Computed values

| Compound | Space group | Case | Theory | Result |
|---|---|---|---|---|
| ScPd2Al3 | P6/mmm, no. 191 | - | PET-OMat-S (machine-learned potential) | shear modulus (Hill average) 58.39 GPa; Young's modulus (Hill average) 150.2 GPa; elastic constant C11 177.0 GPa; elastic constant C12 69.68 GPa; elastic constant C13 84.64 GPa; elastic constant C33 239.3 GPa |
| BaSr3S4 | P4/mmm | - | MS0 | mean electron mass 0.46 m_e |
| Zr2PbB | R-3m, no. 166 | at the lattice parameters of Zr2GaB | HSE | density of states within about 0.2 eV of the Fermi level 0.265 states/eV per atom |
| PbCd2STe2 | Imm2, no. 44 | (001) plane strained biaxially by +1% | r²SCAN | volume 35.4 Å³/atom |